1. tantalum tungsten selenide (TaWSe4) [Pmma, orthorhombic]: OFR2 average DOS within approximately ±0.4 eV of the Fermi level 0.471 states/eV per atom
2. AlC2SiTi4 [P-6m2, hexagonal]: mBEEF average DOS within approximately ±0.4 eV of the Fermi level 0.376 states/eV per atom
3. nickel boride (Ni2B) [I4/mcm, tetragonal], Ga-on-B substitution (GaB), substitution level 1/8: r2SCAN+SOC average DOS within approximately ±0.4 eV of the Fermi level 0.657 states/eV per atom
4. ordered Mg3Ga0.5Al0.5 [P4/mmm, tetragonal], neutral Ga-on-Al antisite defect (GaAl), calculated in a cell of 64 atoms: DFT (LDA) (remark: doubtful) average DOS within approximately ±0.4 eV of the Fermi level 0.373 states/eV per atom
5. intermetallic Fe4PdNi7 [P-1, triclinic]: DFT-HSE06 average DOS within approximately ±0.4 eV of the Fermi level 0.317 states/eV per atom, spin polarisation near the Fermi level -36.99 %, largest on-site spin moment 3.376 μB
6. AsCu4LaP2 [P4/nmm, tetragonal], neutral Cu-on-La antisite defect (CuLa), calculated in a cell of 32 atoms: DFT-PBEsol average DOS within approximately ±0.4 eV of the Fermi level 0.249 states/eV per atom
7. Al2Cu2IrPdTi2 [P-4m2, tetragonal], Li-on-Pd substitution (LiPd), substitution level 1/4: r2SCAN+rVV10 average DOS within approximately ±0.4 eV of the Fermi level 0.512 states/eV per atom
8. Hf4NbCN4 [Cm]: optB88-vdW average DOS within approximately ±0.4 eV of the Fermi level 0.324 states/eV per atom
9. PPd4Sb3Sr2 [P-4m2, tetragonal], S-on-P substitution (SP), substitution level 1/4: DFT-HSE06 average DOS within approximately ±0.4 eV of the Fermi level 0.388 states/eV per atom
10. Mn2RhAuSb2 [P-4m2]: PBEsol+SOC (remark: doubtful) average DOS within approximately ±0.4 eV of the Fermi level 0.312 states/eV per atom
11. intermetallic Pt5In2 [Cccm, orthorhombic]: DFT-HSE06 average DOS within approximately ±0.4 eV of the Fermi level 0.348 states/eV per atom
12. AsTe2Y3 [P-3m1, trigonal], La-on-Y substitution (LaY) (next to 3 As and 3 Te), substitution level 1/12: r2SCAN+SOC average DOS within approximately ±0.4 eV of the Fermi level 0.479 states/eV per atom